Computed values

[PBE] HfNbC₂ [R3̄m, No. 166], (112̄0) slab, 9.7 Å film: surface energy = 3.3 J/m²